Zr5CN4 in C2/m, neutral Zr vacancy (next to 6 N), 30-atom cell by DFT (PBEsol) => average DOS within approximately ±0.4 eV of the Fermi level 0.239 states/eV per atom
Sn3SiS4Se4, two-dimensional crystal by DFT (r2SCAN) (remark: doubtful) => ionization potential (IP) 6.54 eV
tetragonal Al4PtRh2Ru in P4mm by DFT (r2SCAN) => average DOS within approximately ±0.4 eV of the Fermi level 0.253 states/eV per atom
monoclinic WReS4 in Pm by DFT (PBE) => average DOS within approximately ±0.2 eV of the Fermi level 0.440 states/eV per atom
trigonal Sn2TiS6 in P-3m1, substitutional antimony impurity at the titanium site, site fraction 1/4 by PET-OMat-S+D3(BJ) (machine-learned potential) => substitution energy 2.97 eV
triclinic SnGeCSi5 in P1, neutral germanium on the carbon site, supercell size: 32 atoms, reference: pure elements by LAK (remark: doubtful: it includes the strain energy of another functional's geometry) => formation energy -1.24 eV
Pd2Ni5 in C2/m by DFT (PBEsol) => average DOS within approximately ±0.2 eV of the Fermi level 1.635 states/eV per atom, spin polarisation in the vicinity of the Fermi level -79.72 %, maximum local spin moment 0.716 μB
GaAs (gallium(III) arsenide), thin film exposing the (110) face, thickness ≈ 10 Å, Sb substituted for the outermost As by DFT (PBE) => average nearest-neighbor distance ⟨d_NN⟩ 2.496 Å, geometric thickness (center to center of the outermost atoms) 9.093 Å, nearest-neighbor distance between a substituted site and the rest of the film 2.602 Å
trigonal AlCoW in P3112, (0001) surface plane, 4.3 Å slab by DFT (LDA) => work function φ 4.78 eV
orthorhombic Pt3RbCsS4 in Fmm2 by PET-OMat-S (machine-learned potential) => polycrystalline shear modulus in the Voigt-Reuss-Hill approximation 6.88 GPa, VRH Young's modulus 18.47 GPa, highest Γ-point phonon frequency of the simulation cell 368.2 cm^-1, energy relative to the composition-weighted average of Cs2Pt3S4 and Rb2Pt3S4 in their Fmmm forms 1.524 meV per atom, Voigt-Reuss-Hill Poisson ratio ν_VRH 0.342, polycrystalline longitudinal sound velocity 2.148 km/s
B20 cobalt monosilicide, substitutional zinc impurity at the silicon site, site fraction 1/16 by DFT (PBEsol) => substitution energy 1.53 eV
CoP2 in P21/c, (100) surface, 10.1 Å film by DFT (r2SCAN) => ionization potential (IP) 5.33 eV
monoclinic Al3Ga2InP6 in Cm by GW (G₀W₀@PBE) => calculated band-gap energy 2.14 eV
WVS2Se2, two-dimensional crystal by DFT (r2SCAN) (remark: doubtful) => work function φ 5.88 eV
monoclinic PdIr4 in C2/m by PET-OMat-S (machine-learned potential) => bulk modulus B 285 GPa
ReMoS4, neutral sulfur vacancy (next to 1 Mo and 2 Re) in a sheet, supercell size: 36 atoms by DFT (PBE) (remark: doubtful) => average DOS within approximately ±0.4 eV of the Fermi level 0.329 states/eV per atom